Sn2SeTe (space group C2/m, no. 12), sheet, 1 layer by HSE06@PBE → E_vac − E_CBM 3.31 eV
Ge5Si7 (space group Cm, no. 8), neutral missing Si atom (site 2 of 7), 36-atom cell by DFT-PBEsol → theoretical ε(lowest unoccupied) − ε(highest occupied) 0.000 eV